Formula, Symmetry, Theory, Energy relative to the Cmce phase [meV per atom]
Br, Immm, RPA@r2SCAN, 247.6